Q: What does ωB97X-D3(BJ) give for gaseous NiCl2(AsH3)⁺ (doublet, cation of: (arsine)dichloronickel)?
A: The min. Ni-Cl distance (centre to ligand) is 2.036 Å, the center-to-ligand d<sub>max</sub>(Ni–Cl) is 2.054 Å, the interatomic distance d(Ni-As) is 2.240 Å, the smallest ∠(As–Ni–Cl) is 84 °, the maximum As-Ni-Cl angle is 93 ° and the angle subtended at Ni by two Cl atoms is 177 °.

Q: What does ωB97X-D3(BJ) give for gaseous NiCl2(PH3)⁻ (doublet, anion of: dichloro(phosphine)nickel)?
A: The min. Ni-Cl distance (centre to ligand) is 2.234 Å, the center-to-ligand d<sub>max</sub>(Ni–Cl) is 2.255 Å, the interatomic distance d(Ni-P) is 2.178 Å, the angle subtended at Ni by two Cl atoms is 146 °, the smallest ∠(Cl–Ni–P) is 100 ° and the maximum Cl-Ni-P angle is 114 °.